Simulation summary

Crystal & Symmetry & Functional & Imaginary part of the film's refractive index at 365 nm & Index of refraction of the film at 365 nm \\
\hline
ScHf2N2 & Immm & r2SCAN, with independent particles & 2.10 & 2.04 \\
InIr2O6 & P21/m, no. 11 & r2SCAN with the gap of HSE06, with independent particles & 1.16 & 2.13 \\
TiGeSi & Fdd2, no. 43 & r2SCAN, with independent particles & 2.82 & 3.48 \\
Sc2Si2O7 & P21/c & r2SCAN with the gap of HSE06, with independent particles & 0.00 & 1.82 \\
Ca3Ag6In5 & Immm & r2SCAN, with independent particles & 2.46 & 1.33 \\
KCrSnS4 & Pm & r2SCAN with the gap of HSE06, with independent particles & 0.67 & 3.11 \\
BaY2O2 & I4/mmm, no. 139 & r2SCAN, with independent particles & 0.72 & 1.31 \\
Ho3Zr2Sn3 & P63/mcm, no. 193 & r2SCAN, with independent particles & 2.28 & 2.41 \\
LaPr3PdCu3 & Pmm2 & r2SCAN, with independent particles & 2.32 & 2.25 \\
Co3PdO6 & P2/m, no. 10 & r2SCAN with the gap of HSE06, with independent particles & 2.18 & 3.48 \\
Mg2Ir6B & Fm-3m, no. 225 & r2SCAN, with independent particles & 2.67 & 2.23 \\
Sc5Sb4Se & Immm, no. 71 & r2SCAN, with independent particles & 2.19 & 2.69 \\
Y4HfN5 & I4, no. 79 & r2SCAN, with independent particles & 0.93 & 2.66 \\
Ba2GdCu3O6 & P4/mmm, no. 123 & r2SCAN+U with the gap of HSE06, with independent particles & 0.14 & 2.69 \\
Hf3Sn & Cmcm, no. 63 & r2SCAN, with independent particles & 2.46 & 2.56 \\
Gd2RhAl6Si4 & R-3m, no. 166 & r2SCAN, with independent particles & 2.65 & 2.71 \\
4Hb-TaS2 & - & r2SCAN+rVV10, with independent particles & 1.03 & 2.81 \\
TiGaSi & Cmcm, no. 63 & r2SCAN, with independent particles & 2.77 & 3.29 \\
CuAu-ordered In0.5Al0.5As & - & r2SCAN+rVV10 with the gap of HSE06, with independent particles & 1.34 & 3.76 \\
Ba4LaO5 & I4, no. 79 & r2SCAN, with independent particles & 0.04 & 1.97 \\
Hf6Zr3N & Cmc21, no. 36 & r2SCAN, with independent particles & 2.83 & 2.04 \\
Y5AsSe4 & Immm, no. 71 & r2SCAN, with independent particles & 0.75 & 2.31 \\
CuNiS2 & P3m1 & r2SCAN+rVV10, with independent particles & 1.20 & 1.63 \\
nickelphosphide (Ni3P) & - & r2SCAN, with independent particles & 2.24 & 2.32 \\